First-principles data

Formula	Case	Method	Remark	Result
clean NiSi(010) surface (indexed in Pnma with b as the shortest axis)	surface Ni atom (bonded to 4 Si, and to Cl of the adsorbate; 0.1 Å above the adsorbate-free surface's top heavy atom; one of 2 alike) beside intact adsorbed MoCl5, surface concentration Γ = 0.89 nm⁻²	r2SCAN on r2SCAN+rVV10 geometries	the thin slab distorts; the surface is metastable, as it has a lower form; partly dissociated, with a bond stretched by over 18%; at best metastable, as a reacted form is lower	Bader effective charge of nickel in the ground state -0.32 e; Bader atomic charge q(Ni) in the core-hole final state, hole charge counted 0.04 e; range of initial-state Ni 2p3/2 core-level shifts among like atoms (max − min) 0.08 eV
bare NiAl(110)	surface Ni atom (bonded to 6 Al and 3 Ni, and to O of the adsorbate; 0.2 Å below the adsorbate-free surface's top heavy atom) beside intact adsorbed SO2, coverage 1.08 per nm²	r2SCAN on r2SCAN+rVV10 geometries	-	Bader effective charge of nickel in the ground state -1.31 e; Bader atomic charge q(Ni) in the core-hole final state, hole charge counted -0.62 e